Simulation summary

Formula  Space group  Functional  Remark  Formation energy [eV/atom]  lab value
TaPt  P4/nmm, tetragonal  r2SCAN+D3(BJ)  -  -0.7  -
Ca₂HgZnSe₄  R3m, rhombohedral  DFT-PBEsol  -  -1.0  -
Pt₄SiP  R3̄m, rhombohedral  TM  -  -0.4  -
NaLiCdO₂  P3m1, trigonal  r2SCAN+D4  doubtful: it includes the strain energy of another functional's geometry  -1.6  -
Rh₄Zn₃Al  I4/mmm, tetragonal  WC  -  -0.7  -
Ca₂AuAs  Fm3̄m, cubic  vdW-DF3-opt2  -  -1.0  -
InAu2Sb  Pm  DFT-r2SCAN  -  -0.1  -
Mn3Si  Pm-3n  TM  doubtful  -0.3  Mn3Si (Fm-3m): formation enthalpy -137 kJ/mol (298 K)